Simulation summary

With r2SCAN+rVV10, we obtain for an isolated B atom on free-standing pristine single-layer 1H-WS2 (activated complex for permeation) (remark: bonds of the sheet break open) an E_def(sheet) of 2.69 eV and a total magnetization of 1 μ_B.